First-principles data

At the DD-PBE0 on HSE06 geometries level, the gallium-gallium pair (Ga_{Si}–Ga_{Si}) in zinc-blende Si0.5Ge0.5 (an ordered alloy, charge -1, spin 1/2, about C2v symmetry, nucleus: Ge with 3 Si at 2.39 to 2.40 Å and 1 Ga at 2.45 Å, 3.92 Å from the atom with the most spin, mean of 2 alike) (remark: the cell is far too small for this state) shows a net spin on the atom (in its Voronoi cell) of 0.046 electrons. According to r2SCAN-D4//ωB97X-D3(BJ), the vapor-phase ligand metathesis of SnH2Cl2 with BH3 giving SnH3Cl and BH2Cl (remark: not checked against measurements) has an activation enthalpy at 298 K (from separated reactants, singlet path) of -14.6 kJ/mol. At the one-shot HSE06 on r2SCAN+rVV10 orbitals and geometries level, a free-standing (100) film of 6 cation layers cut from β (C2/m) Ga2O3 (indexed on a 12.2 × 3.0 × 5.8 Å cell, 2×1 cell, bare, doped with 1 In for Ga per 35 Å² cell, dopants in the outermost cation layer) (remark: not checked against measurements) shows a solution energy (taking up bixbyite In2O3 and giving off β-Ga2O3) of -0.100 eV per In. According to r2SCAN+rVV10, the reaction Ca-O + H2 → Ca-H + H-O of one molecule with one Ca-O bond in CaMgSi2O6 in the amorphous state (at one 2.24 Å bond picked for a low transition state, with the attacked Ca bonded to 5 O, and the leaving O to 1 Si, 1 Mg and 1 Ca at angles of 99° and 107° to the bond, at the transition state) (remark: a learned potential made the glass; other bonds change too; the attacked bond doesn't fully break) has a Bader charge of the attacked Ca of 1.58 e, a Bader charge of the leaving O of -1.51 e, a Bader charge of the molecule's attacking H of -0.62 e and a Bader charge of the transferred H of 0.57 e. At the PBEsol level, monoclinic (P21/c) HfO2 with Ag on 6.25% of the cation sites and compensating vacancies on 4.69% of the O sites (stress-free, one quasi-random Hf30Ag2O61 cell) (remark: not checked against measurements) shows a shortest edge of the pseudocubic cell of 5.105 Å, a middle edge of the pseudocubic cell of 5.170 Å and a longest edge of the pseudocubic cell of 5.291 Å. According to r2SCAN, a free-standing 0.9 nm thick (100) film of HfN [Fm-3m] (4 atomic layers) (remark: not checked against measurements) has an excess energy over the bulk crystal (0 K) of 0.277 eV/atom and an excess energy per nominal surface area (0 K) of 1.75 J/m². According to ωB97X-D3(BJ), the transition state of the gas-phase ligand exchange Ni(Me-amd)2 + AlH3 → NiH(Me-amd) + AlH2(Me-amd) (triplet path, step 2 of 2; Me-amd: N,N'-dimethylacetamidinate) has a Al-N distance (bond that the reaction forms) of 1.93 Å and a Al-N Mayer bond order (bond that the reaction forms) of 1.03. According to r2SCAN on HSE06 geometries, the carbon-oxygen pair (C_{N}–O_{N}) in wurtzite aluminium nitride (charge +1, spin 1/2, about C1 symmetry, nucleus: N with 4 Al at 1.89 to 1.91 Å, 3.0 Å from the atom with the most spin) (remark: in a test radical the isotropic part was over 25% off the all-electron value) has an isotropic ¹⁴N hyperfine coupling a of 8.83 MHz and an axial ¹⁴N hyperfine coupling b (A∥ = a + 2b) of 3.80 MHz. According to r2SCAN on r2SCAN+rVV10 geometries, a C atom (in a molecule with no bond to the surface; bonded to 3 H and C) of intact adsorbed SiMe3(OEt) on OH/H-terminated Si(100)-(2×1) (one of each per dimer, all OH on the same side of the dimer row) (θ = 0.85 nm⁻²) (remark: the surface is metastable, as it has a lower form) has a Bader charge of C (ground state) of 0.03 e, a Bader charge of C (with the core hole, counting its charge) of -1.09 e and an adsorbate's gain of Bader electrons with the core hole (which overstates the charge transfer) of 0.06. According to HSE06 on r2SCAN geometries, an O atom (bonded to 3 Ga; 3.24 Å from the defect) at an O vacancy (charge 0; the missing O was bonded to 1 In and 2 Ga; nearest metals Ga at 1.5 Å, In at 1.8 Å, Ga at 2.3 Å, Ga at 3.2 Å and Ga at 3.4 Å) in amorphous indium gallium oxide with an atomic In:Ga ratio of 1:5 (remark: such values missed their lab check; a learned potential made the glass) has a quadrupole coupling C_Q of ¹⁷O of 4.93 MHz. According to r2SCAN, an O atom (bonded to 1 Ga and 3 Zn; 2.77 Å from the defect) at an O vacancy holding two H (charge 0; as two H on metals; the missing O was bonded to 2 Ga and 1 Zn; nearest metals Ga at 1.8 Å, Ga at 1.9 Å, Zn at 2.5 Å, Ga at 2.6 Å and Zn at 3.2 Å) in amorphous 1:3:6 indium-gallium-zinc oxide (remark: not checked against measurements; a learned potential made the glass; with the core hole its sign may differ) has an initial-state O 1s binding-energy shift (relative to its element's mean in the defect-free film) of 0.58 eV and an initial-state O 1s binding-energy shift (relative to the same atom without the defect) of 0.19 eV. According to LC-ωPBE-D3(BJ)/SMD//B3LYP-D4, the rupture of the silicon–silicon bond in a SiH2(SiH3)-SiH3 cluster representing silicon by HF together with acetic acid in aqueous medium (microsolvated by 3 additional H2O, c(preassociated etchant) = 1 mol/L, associative path) (remark: this method missed its lab check) has a Gibbs energy of the reactant complex relative to the separated reactants (25 °C) of 24.8 kJ/mol. At the optB88-vdW//rev-vdW-DF2 level, the elementary step COOH* → CO* + OH* over Si/Ti-terminated C54-TiSi2(131) with lattice axes ordered a < b < c (remark: not checked against measurements) shows a reaction energy (each species adsorbed separately) of -1.32 eV. According to PBEsol on r2SCAN geometries, the recoil ejection of AlF from the surface of fluorinated α-Al2O3(0001), with 15.3 bridging F per nm², then modified (O replaced by 2 F: 0.7 per nm²) (kick away from the surface along its normal, on AlF as a whole incl. bridging ligands, 2 Al-O, 3 Al-F and 1 F-Al anchoring bonds, Al 3.50 Å below the topmost atom, 1.37 nm² cell, 0 K) (remark: not checked against measurements) has a frozen-atom removal energy (to take neutral AlF far away with every atom frozen) of 13.69 eV. At the r2SCAN level, an O atom (bonded to 2 In and 1 Ga at 1.80 to 2.20 Å) in amorphous indium gallium oxide with an atomic In:Ga ratio of 2:1 (quenched structure 4, no defects) (remark: such values missed their lab check; a learned potential made the glass) shows a quadrupole coupling C_Q of ¹⁷O of 4.35 MHz and a field-gradient asymmetry η of 0.67. According to HSE06 on r2SCAN+rVV10 geometries, tetragonal (P42/nmc) Hf0.5Zr0.5O2 with Al on 6.25% of the cation sites and F on 3.12% of the anion sites (stress-free, one quasi-random Hf15Zr15Al2O62F2 cell) (remark: not checked against measurements) has a highest filled level relative to the polar Pca21 phase's (aligned at the anions) of -0.06 eV and a lowest empty level relative to the polar Pca21 phase's (aligned at the anions) of 0.03 eV. At the HSE06 ΔSCF on r2SCAN+rVV10 geometries level, a surface O atom (bonded to Ga, and to Ti of the adsorbate; 0.5 Å below the adsorbate-free surface's top heavy atom) beside the adsorbed product of the step O-Ti(OiPr)3* + H2O → O-Ti(OH)(OiPr)2* + iPrOH (earlier: Ti(OiPr)4 binds at O-H and loses OiPr as iPrOH) on amorphous InGaZnO4 with 6.9 OH per nm² (coverage 0.86 per nm²) (remark: its lab check passed, but had no case like this; one small patch, and a learned potential made the glass; the surface is metastable, as it has a lower form; the product may have lower forms) shows a core-level O 1s binding energy (from the vacuum level of the adsorbate-free surface, calibrated to one measured line) of 535.19 eV and a core-level O 1s binding-energy shift (relative to the substrate's own line) of 0.65 eV. At the r2SCAN level, a bismuth substitutional on zirconium in zirconium(III) nitride [Fm-3m, no. 225] (chemical potentials bounded by the elemental phases or spontaneous vacancy formation, competing compounds not considered) (remark: not checked against measurements) shows a solution energy (Zr-rich, Bi from bulk Bi) of 7.26 eV and a solution energy (N-rich, Bi from bulk Bi) of 5.05 eV. According to ωB97M-V/SMD//B3LYP-D4, the first transition state for breaking the Si-O bond of Si(CH3)2(OH)-OSi(OH)3 (SiCOH low-k cluster model) with HF2⁻ in aqueous solution (3 further explicit waters, etchant at 1 mol/L, associative path; at this point: Si-F forms) has a Si-O Wiberg bond order (bond to the leaving group) of 0.73, an intrinsic atomic orbital charge on the central Si of 1.70 e, an intrinsic atomic orbital charge on the leaving O of -1.00 e and a Si-F Wiberg bond order (forming bond) of 0.19. At the rev-vdW-DF2 on r2SCAN+rVV10 geometries level, one He atom in amorphous Hf2Si2O5N2 (at one cell's bottleneck, in a ring of 2 Hf, 2 Si, 1 N and 3 O atoms, centred 1.87 Å from the nearest atom of the undisturbed glass, closest contact He to O 2.06 Å) (remark: not checked against measurements; a learned potential made the glass) shows a barrier to permeation (highest point of the easiest path through the glass, relative to the free gas) of 1.39 eV and a barrier to diffusion (highest point of the easiest path through the glass, relative to the lowest site) of 1.44 eV. According to r2SCAN with HSE06 band edges, Si on P's site in GaAl3P4 [P-43m] (an ordered alloy) (remark: this method missed its lab check) has a highest stable charge of 1 e and a lowest stable charge of -1 e. At the r2SCAN on r2SCAN+rVV10 geometries level, a C atom (in C12H28HfO4; bonded to 3 H and C; one of 8 alike) of reacted Hf(OiPr)4 (split into C9H21HfO3 (on O) and C3H7O (on Si)) on amorphous SiO2 with 4.1 OH per nm² (coverage 0.34 per nm²) (remark: one small patch, and a learned potential made the glass; the surface is metastable, as it has a lower form; other products may be lower) shows a Bader charge of C (ground state) of 0.04 e, a Bader charge of C (with the core hole, counting its charge) of -1.11 e, an adsorbate's gain of Bader electrons with the core hole (which overstates the charge transfer) of 0.07 and a range of the initial-state C 1s shifts over the like atoms (highest less lowest) of 0.95 eV. At the HSE06-D3(BJ) level, the band of the rock of CH3 bonded to N (the 2nd highest in wavenumber of 3 such; one mode per cell) at the reacting site after the step SiMe3(NMe2) → SiMe3* + NMe2* on bare MgO(100) (A_cell = 1.4 nm²) (remark: such values missed their lab check in r2SCAN+rVV10; the product may have lower forms) shows a harmonic wavenumber of 1141 cm-1. At the ωB97M-V/C-PCM//B3LYP-D4 level, the aqueous reaction H2O2 + Si(OH)3(OSi(OH)2(NHSiH3)) → SiH3(NH2) + Si(OH)2(OOH)(OSi(OH)3) (undissociated solutes at 1 mol L⁻¹ in pure water, no explicit solvent molecules) (remark: checked against only a few measurements) shows a Gibbs energy of reaction at 25 °C of -19.9 kJ/mol.